According to PBE+D3(BJ), BiTeF in P63mc has an orientationally averaged effective hole mass (harmonic average) of 0.411 m₀, a Voigt–Reuss–Hill shear modulus of 9.22 GPa, an E_VRH of 25.36 GPa, an elastic stiffness constant C11 of 71.72 GPa and an elastic stiffness constant C12 of 28.03 GPa.

At the GGA-PBE level, SrCaTi2O6 in #121 (remark: doubtful) shows an electron band mass of 0.84 m₀.

At the GGA-PBE level, LaFeS3 in #160 (pressure: 4.5 GPa) shows a net magnetization of 0.00 μB/atom.

At the GGA-PBE level, Lu3Sc5Te in #189 shows a V/N of 26.0 A^3/atom.

At the PET-OMat-S (machine-learned potential) level, Cd4Hg2SSe5 in #156 (uniaxial [0001] strain of -0.5%) shows a V/N of 29.5 A^3/atom.

At the HSE06@PBE level, SnCN2H5Cl3 in #38 shows a calculated electronic band gap of 2.33 eV.

At the RPBE level, InAlSb2 in #216 shows a formation energy of -0.15 eV/atom.

At the PBEsol0 level, LaLuAl2O6 in #121 (under biaxial strain of +1% in the (001) plane) shows a calculated electronic band gap of 6.12 eV.

Experiment gives CdTe (F-43m) a shear modulus of 14.2 GPa. Experiment gives CdTe (zincblende, F-43m) a Young's modulus of 37 GPa and a Poisson's ratio of 0.41. According to GGA-PBE, rock-salt cadmium telluride in #225 has a density of states within about 0.2 eV of the Fermi energy of 0.436 states/eV per atom, a mean magnitude of the group velocity on the Fermi surface of 5.435 10⁵ m/s, a Voigt–Reuss–Hill shear modulus of 19.53 GPa, an E_VRH of 51.46 GPa, an E − E_WZ of 176.8 meV per atom and a Hill-averaged Poisson ratio of 0.318.

According to LDA, Hf2Au in I4/mmm (-1.5% biaxial strain in the (001) plane) has a calculated electronic band gap of 0.00 eV.

At the GGA-PBE level, GaScN2 in #187 shows a formation energy of -0.95 eV/atom.

According to PET-MAD-S 1.6 (machine-learned potential), RhPd in #166 has a V/N of 14.3 A^3/atom.